DFT results

According to PBE, intermetallic FeCo2Zn (110) (#123) (film 4.0 angstroms in thickness) has a density of states within about 0.2 eV of the Fermi energy of 0.922 states/eV per atom, a spin polarisation in the vicinity of the Fermi level of -68.82 % and a largest atomic spin magnetic moment of 2.824 Bohr magnetons.

At the PBEsol level, a (11-20) slab of MoP (molybdenum phosphide) (#194) (film 6.4 angstroms in thickness) shows a density of states within about 0.2 eV of the Fermi energy of 0.872 states/eV per atom.